DFT results

DFT (r2SCAN) predicts that a Zn atom (with a share of the trapped electrons; neighbours O at 1.91, 1.97 and 2.06 Å; nearest metal Ga at 2.52 Å; 2.91 Å from the defect) at interstitial H (charge -1; as a hydroxyl; nearest metals Ga at 2.4 Å, In at 2.8 Å, Zn at 2.9 Å, Zn at 3.0 Å and Ga at 3.6 Å) in amorphous phase of In-Ga-Zn-O with 3:2:1 cation stoichiometry (remark: such values missed their lab check; a learned potential made the glass; it may ionize in a larger cell; metals trap two of the electrons, and in HSE06 such forms are almost never as stable as charge +1; includes a lasting rearrangement of the glass) has a ⁶⁷Zn NMR quadrupolar coupling parameter C_Q of 31.2 MHz and an asymmetry parameter of the nuclear quadrupole interaction of 0.21.
harmonic transition-state theory on RPBE//rev-vdW-DF2 gives the reaction CH3CH2OH* → CH3CH2O* + H* on Mo(110) precovered with 2.3 (EtCp) per nm² (1.75 nm² cell) (remark: any barrier to entering the layer is left out) a log10 of the reactive uptake coefficient at 300 °C, excluding site blocking by the layer of -11.1.
RPBE ΔSCF on r2SCAN+rVV10 geometries predicts that an Al atom (bonded to 3 N, and to Ru of the surface) of intact adsorbed Al(NMe2)3 on H_fcc/Ru(0001) at θ_H = 1 (adsorbed at an areal density of 0.99/nm²) (remark: not checked against measurements; a bond of the surface opens) has a core-level Al 2p3/2 binding-energy shift (relative to Al bonded to 3 N in gaseous Al(NMe2)3, after adding the adsorbate-free surface's work function) of -0.91 eV.
hybrid DFT (HSE06) gives a nearest-neighbor N_O–Si_Hf pair in hafnium(IV) silicate in I4_1/amd (charge 0, spin 1/2, about Cs symmetry, nucleus: Hf with 7 O at 2.11 to 2.25 Å and 1 N at 2.41 Å, 2.41 Å from the atom with the most spin) (remark: the isotropic part lacks core polarization) a ¹⁷⁷Hf HFC principal value A_ii (lowest in magnitude) of -12.4 MHz, a ¹⁷⁷Hf HFC principal value A_ii (second largest in magnitude) of -12.5 MHz and a largest-magnitude principal value of the ¹⁷⁷Hf hyperfine tensor of -14.5 MHz.
RPBE//rev-vdW-DF2 gives CH3C(C)O* → CH3CO* + C* on Pt(111) a forward activation barrier from the adsorbed reactant of 1.23 eV.
PBE0-D3(BJ) on r2SCAN+rVV10 geometries gives the reaction Si-Si + HBr → Si-Br + H-Si of one molecule with one Si-Si bond in amorphous Si40O70 (SiOₓ, x = 1.75) (one scissile bond of 2.32 Å chosen for a low-energy transition state, 3 O and 1 Si around the attacked Si, 3 O and 1 Si around the leaving Si at 104°, 114° and 115° to the scissile bond) (remark: the same calculation in r2SCAN+rVV10 missed its lab check on reaction energies; the glass is a bond-switching model; other bonds change too) a ΔE_rxn (vs. free molecule + empty glass, negative = favourable) of 0.23 eV.
PBEsol ΔSCF on r2SCAN geometries predicts that Sc on Al's site next to Si on Al's site in wurtzite AlN in P63mc (charge -1, atom: N with 1 Si at 1.78 Å, 2 Al at 1.84 to 1.85 Å and 1 Sc at 2.14 Å, 1.8 Å from the defect) (remark: such values missed their lab check) has a N 1s BE shift vs. pristine crystal of -0.85 eV.
RPBE predicts that a single Mo adatom on the Mo/Cu(111) surface alloy with 25% Mo in the top layer (remark: the same calculation in r2SCAN+rVV10 missed its lab check on metal adatoms; functionals disagree on its spin; the added element's arrangement is assumed) has an adsorption energy relative to the free atom (negative = bound) of -3.854 eV.
HISS gives an O vacancy near the interface of amorphous SiO2 on monolayer MoS2 (8.0 Å into the amorphous SiO2 from interface 1, total charge 0, reaction: Si-Si + a free H atom → Si• + H-Si, or a bridge of H) (remark: one path at one site in one model; may include a change elsewhere in the stack; not checked against measurements) an initial-state energy relative to the neutral site and a free H atom of 0.14 eV, a transition-state energy with respect to the separated neutral site and free H atom of 0.20 eV and an E_final (ref. neutral site + isolated H atom) of -1.61 eV.
HSE06 on r2SCAN geometries gives a Zn atom (bonded to 4 O; 3.24 Å from the defect) at an O vacancy (charge 0; the missing O was bonded to 1 Ga and 2 Zn; nearest metals Ga at 1.5 Å, Zn at 1.7 Å, Zn at 2.2 Å, Zn at 3.1 Å and Zn at 3.2 Å) in amorphous In-Ga-Zn oxide (In:Ga:Zn = 1:1:4) (remark: such values missed their lab check; a learned potential made the glass; the sign means little, as η is near 1) a ⁶⁷Zn NMR quadrupolar coupling parameter C_Q of 15.8 MHz.
r2SCAN+rVV10 predicts that an individual Ge atom on the (110) surface of W has a d_min(adatom–W) at the saddle point of the lowest-energy hopping path of 2.51 Å, a h_TS of the easiest hop (zero at the clean surface's outermost atom) of 2.06 Å, a Bader charge in the transition state (TS) of the easiest hop of -0.23 e and an absolute Hirshfeld spin moment of the adatom at the saddle point of the easiest hop of 0.00 μ_B.
hybrid DFT (HSE06) gives the F-for-O substitution in amorphous Ga-Zn oxide with 1 Ga to every 2 Zn (substitution at O sites coordinated to 2 Ga and 1 Zn, mean of 3 sites) (remark: a learned potential made the glass; not checked against measurements) a Fermi level, counted upwards from the conduction band minimum, at which the ion takes two electrons and parts into a neutral O vacancy and a distant ion (charge +1) of 0.23 eV.